Calculations on MnAu5Sb (space group P4/mmm) with DFT (PBEsol) yield a Hill shear modulus of 26.27 GPa, an isotropic Young's modulus in the Voigt–Reuss–Hill (VRH) scheme of 73.54 GPa, a single-crystal elastic constant C11 of 144.2 GPa, a single-crystal elastic constant C12 of 115.7 GPa, a single-crystal elastic constant C13 of 108.0 GPa and a single-crystal elastic constant C33 of 148.5 GPa. With PET-OMat-S (machine-learned potential), we obtain for MnPt3Ni4 (space group P4/mmm) (remark: not the ground state) a Hill shear modulus of 77.16 GPa, an isotropic Young's modulus in the Voigt–Reuss–Hill (VRH) scheme of 204.0 GPa, a single-crystal elastic constant C11 of 321.5 GPa, a single-crystal elastic constant C12 of 122.5 GPa, a single-crystal elastic constant C13 of 157.2 GPa and a single-crystal elastic constant C33 of 220.7 GPa. With MACE-MPA-0 (machine-learned potential), we obtain for Au9Zn2 (space group C2/m) a Hill shear modulus of 16.65 GPa, an isotropic Young's modulus in the Voigt–Reuss–Hill (VRH) scheme of 47.79 GPa, a Poisson's ratio (Voigt–Reuss–Hill average) of 0.435, a polycrystalline longitudinal elastic wave velocity vl of 2.979 km s⁻¹, a polycrystalline transverse sound velocity of 1.008 km s⁻¹ and a Debye temperature ΘD from the average sound velocity of 131.4 K. With SevenNet-l3i5 (machine-learned potential), we obtain for Ir8Ni (space group I4/mmm) a Hill shear modulus of 115.1 GPa, an isotropic Young's modulus in the Voigt–Reuss–Hill (VRH) scheme of 309.2 GPa, a single-crystal elastic constant C11 of 523.6 GPa, a single-crystal elastic constant C12 of 188.7 GPa, a single-crystal elastic constant C13 of 277.0 GPa and a single-crystal elastic constant C33 of 426.0 GPa. Calculations on W2Pd3Pt3 (space group C222) with PET-OMat-S (machine-learned potential) yield a Hill shear modulus of 93.90 GPa, an isotropic Young's modulus in the Voigt–Reuss–Hill (VRH) scheme of 250.3 GPa, a Poisson's ratio (Voigt–Reuss–Hill average) of 0.333, a polycrystalline longitudinal elastic wave velocity vl of 4.657 km s⁻¹, a polycrystalline transverse sound velocity of 2.331 km s⁻¹ and a Debye temperature ΘD from the average sound velocity of 313.7 K. Calculations on Mg2NbN3 (space group C2/c) with DFT (r2SCAN) yield a Hill shear modulus of 76.21 GPa, an isotropic Young's modulus in the Voigt–Reuss–Hill (VRH) scheme of 196.5 GPa, a Poisson's ratio (Voigt–Reuss–Hill average) of 0.289, a polycrystalline longitudinal elastic wave velocity vl of 7.876 km s⁻¹ and a polycrystalline transverse sound velocity of 4.288 km s⁻¹. Calculations on SrPtZn4 (space group P-6m2) with SevenNet-l3i5 (machine-learned potential) yield a Hill shear modulus of 18.96 GPa, an isotropic Young's modulus in the Voigt–Reuss–Hill (VRH) scheme of 52.01 GPa, a single-crystal elastic constant C11 of 76.35 GPa, a single-crystal elastic constant C12 of 52.49 GPa, a single-crystal elastic constant C13 of 61.47 GPa and a single-crystal elastic constant C33 of 136.0 GPa. Calculations on NaCdCl3 (space group R-3) (on the lattice of NaCdBr3) with DFT (PBEsol) yield a Hill shear modulus of 5.25 GPa, an isotropic Young's modulus in the Voigt–Reuss–Hill (VRH) scheme of 13.33 GPa, a single-crystal elastic constant C11 of 26.10 GPa, a single-crystal elastic constant C12 of 12.12 GPa and a single-crystal elastic constant C13 of 1.21 GPa.